DFT results

Formula  Symmetry  Case  Method  Result
P2O2F4  P-1  -  r2SCAN+D4  mean atomic volume 14.6 Å3/atom
UPt3B2  P6/mmm, #191  -  DFT-PBE  formation enthalpy -0.27 eV/atom
Mn3ScCr2O9  P63cm, #185  -  DFT-HSE06  E_g^HSE06 2.56 eV
TiRe2  I4/mmm  -  DFT-PBE  calculated E_g 0.00 eV
α-LiAlO2  R-3m  -  diffusion Monte Carlo on cohesion (with LDA's fixed nodes, against r2SCAN)  cohesive energy correction ΔE_coh from diffusion quantum Monte Carlo 0.01 eV/atom
corderoite (Hg3S2Cl2)  I213  -  DFT-r2SCAN  total magnetic moment per atom 0.00 μ_B/atom
Ba4SbI5  Immm, #71  -  r2SCAN+rVV10  D_calc 4.54 g/cm³; signed distance to the hull of all other phases (positive above) 37 meV/atom; cohesive energy of the solid 3.78 eV/atom
Pb3S2Br2  R-3m  -  r2SCAN+rVV10  calculated E_g 1.31 eV
Sc2AlO3N  R3m, #160  -  DFT-r2SCAN  mean atomic volume 10.7 Å3/atom
Mn4FeIr3H  P4/mmm, #123  -  DFT-r2SCAN  formation enthalpy -0.31 eV/atom
Li2Mn5O11  C2/m  -  r2SCAN+U  D_calc 4.14 g/cm³
ScRh2Si  Pnma, #62  -  DFT-PBE  formation enthalpy -1.00 eV/atom
La2CoFeO6  R-3, #148  -  DFT-r2SCAN  mean atomic volume 11.5 Å3/atom
DyAuSn  F-43m  -  DFT-r2SCAN  mean atomic volume 24.8 Å3/atom
tolovkite (IrSbS)  P213, #198  -  DFT-PBE  total magnetic moment per atom 0.00 μ_B/atom
Rb2CoO3  Cmcm, #63  -  DFT-PBE  D_calc 3.73 g/cm³; cohesive energy of the solid 3.91 eV/atom
WHg2P2S2  P3m1, #156  -  r2SCAN+rVV10  total magnetic moment per atom 0.00 μ_B/atom
LaBeSi  P63/mmc  -  DFT-r2SCAN  calculated E_g 0.00 eV
Gd4BiO4Br  P42/mmc, #131  -  DFT-r2SCAN  formation enthalpy -3.04 eV/atom
Sr2CrRuO6  R-3, #148  -  DFT-HSE06  E_g^HSE06 1.95 eV
Cr5Mn2Fe  P4/mmm, #123  -  DFT-r2SCAN  compression modulus 108 GPa
CoF4  P-1  element: Li  the filling of voids (a learned potential's choice of filling)  moles of Li atoms taken up per mole of host formula units 0.33
SrCrHO2  Ama2, #40  -  DFT-r2SCAN  total magnetic moment per atom 0.00 μ_B/atom
B2 CeTl  -  -  DFT-r2SCAN  D_calc 9.54 g/cm³; cohesive energy of the solid 3.45 eV/atom
Na5Ca3Mn2Se10  C2/m, #12  -  DFT-r2SCAN  Se-p fraction of N(E_F) 96 %
UAu2Al2  P4/nmm  -  DFT-r2SCAN  total magnetic moment per atom 0.00 μ_B/atom
lithium strontium vanadate  P63, #173  -  r2SCAN+rVV10  formation enthalpy -2.86 eV/atom
LiYSiO4  Pbcn  -  DFT-HSE06  calculated E_g 6.95 eV
BaTi2N2Se2  Immm, #71  -  DFT-HSE06  total magnetic moment per atom 0.00 μ_B/atom
Ti3HgN  Pm-3m, #221  -  DFT-PBE  mean atomic volume 14.6 Å3/atom
Pb2VTcO6  P4/mbm, #127  transition: Néel  r2SCAN+U fit to orders, Monte Carlo  Néel temperature T_N from a fit to the energies of magnetic orderings 952 K
CaCu2O3  Cmmm, #65  -  DFT-r2SCAN  formation enthalpy -1.56 eV/atom